When MnFe₂B₂ (space group Cmmm) is calculated with r2SCAN, the bulk modulus B is 221 GPa. When CrHfTiO₇ (space group R-3) is calculated with r2SCAN+rVV10, the magnetic moment is 0.00 μ_B/atom. When Pr2MnCoC2 (space group P42/mcm) is calculated with r2SCAN (remark: 4f moments left out), the magnetic moment is 0.00 μ_B/atom. When Cu₆Tc₅O₁₆ (space group C2) is calculated with r2SCAN+U+rVV10 (remark: the magnetic order is undecided), the magnetic moment is 0.00 μ_B/atom.